Calculated properties

C20H10Cl2N2 (space group #15) by r2SCAN+rVV10 -> minimum C–H interatomic distance 1.08 Å, minimum C–N interatomic distance 1.32 Å, nearest-neighbour C–C distance 1.37 Å, minimum C–Cl interatomic distance 1.72 Å
YVCo2Sb2 (space group #31) by DFT (r2SCAN) -> ΔE_hull 118 meV atom⁻¹, E_coh 4.36 eV atom⁻¹, D_calc 7.52 g/cm3, spin-orbit-corrected formation energy per atom -0.467 eV atom⁻¹
MgIn2Al (space group I-4m2) by DFT (r2SCAN) -> modulus of the aluminum nuclear quadrupole coupling e²Qq/h 0.303 MHz, position of the highest-frequency peak in the aluminum NQR spectrum 0.091 MHz
Sc4ZnGa3 (space group #25) by DFT (r2SCAN) -> calculated band-gap energy 0.0 eV
Zr2TaGe2 (space group #127) by DFT (r2SCAN) -> bulk modulus K 156 GPa
AgMn3Sn2S8 (space group #160) by DFT (r2SCAN) -> absolute value of the spin moment μS at the Mn site (SOC included) 4.03 μ_B
Ca3Cu2Zn2P4 (space group #164) by DFT (r2SCAN) -> ΔE_hull 0.0 meV atom⁻¹, E_coh 3.71 eV atom⁻¹, D_calc 4.07 g/cm3
Y2Ni2Sn3 (space group #63) by DFT (r2SCAN) -> average volume of yttrium atoms by Bader partitioning 16.5 Å³, average volume of nickel atoms by Bader partitioning 15.9 Å³, average volume of tin atoms by Bader partitioning 27.8 Å³